Calculated properties

r2SCAN+rVV10 predicts that the reaction O-Co(C5H5)* + MeOH → O-Co(OMe)* + CpH (co-reactant's ligand exchange; following O-H* + CoCp2 → O-Co(C5H5)* + CpH; the grafted Co is bonded to one O and one OH of the surface) on α-cristobalite SiO₂(101) surface with a single-silanol density of 4.9 nm⁻² (1.63 nm² cell) (remark: the reference surface isn't in its lowest form; the reference surface relaxed to a lower form) has a d(H–C) at the TS (bond formed) of 1.34 Å, a d(Co–O) at the TS (bond formed) of 2.00 Å, a d(O–H) at the TS (bond cleaved) of 1.32 Å, a length of the shortest of 5 scissile Co–C bonds in the TS geometry of 2.19 Å, a TS bond length r(Co–C), longest of 5 bonds broken in the reaction of 3.19 Å and a lower bound on the imaginary vibrational wavenumber of the transition state of 1088 cm-1. r2SCAN+rVV10 predicts that the reaction O-H* + TiCp(NMe2)3 → O-Ti(NMe2)3* + CpH (first ligand exchange) on hydroxylated TiO₂ (anatase) (001), 4.7 terminal OH/nm^2 (1.28 nm² cell) has a d(H–C) at the TS (bond formed) of 1.32 Å, a d(Ti–O) at the TS (bond formed) of 2.40 Å, a d(O–H) at the TS (bond cleaved) of 1.29 Å, a length of the shortest of 5 scissile Ti–C bonds in the TS geometry of 2.41 Å, a TS bond length r(Ti–C), longest of 5 bonds broken in the reaction of 3.79 Å and a lower bound on the imaginary vibrational wavenumber of the transition state of 789 cm-1. r2SCAN+rVV10 gives the reaction H2(g) + CH3* → H* + CH4(g) (exchange with a surface group; the molecule's H atom bonds to the surface group's C atom, and the rest of the molecule stays on the surface) at a surface In atom on otherwise clean InSb(110) surface (a neighbouring Sb bears H, 1.80 nm² cell) a d(H–C) at the TS (bond formed) of 1.48 Å, a TS bond length of the H–H bond that is cleaved of 0.98 Å, a d(In–C) at the TS (bond cleaved) of 2.41 Å and a lower bound on the imaginary vibrational wavenumber of the transition state of 1087 cm-1. r2SCAN+rVV10 predicts that the reaction O-Co(C5H5)* + H2O → O-Co(OH)* + CpH (co-reactant's ligand exchange; following O-H* + CoCp2 → O-Co(C5H5)* + CpH; the grafted Co is bonded to two O of the surface) on hydroxylated monoclinic-phase HfO₂ (1̄11), OH site density 2.3 per nm² terminal plus 2.3 per nm² bridging (1.31 nm² cell) has a d(H–C) at the TS (bond formed) of 1.24 Å, a d(Co–O) at the TS (bond formed) of 2.87 Å, a d(O–H) at the TS (bond cleaved) of 1.52 Å, a length of the shortest of 5 scissile Co–C bonds in the TS geometry of 2.02 Å, a TS bond length r(Co–C), longest of 5 bonds broken in the reaction of 2.15 Å and a lower bound on the imaginary vibrational wavenumber of the transition state of 335 cm-1.